compound	functional	remark	distance to the closest S atom at the transition state for the easiest surface hop [Å]	height h at the TS of the most favorable hop, above the top atom of the clean surface [Å]	Bader charge in the transition state (TS) of the easiest hop [e]	magnitude of the adatom's Hirshfeld spin moment at the transition state of the lowest-barrier hop [μ_B]
a single Cu adatom on monolayer MoS2 under 3% of biaxial tension	r²SCAN+rVV10	may depend on the cell and k-mesh	2.15	1.28	0.58	0.02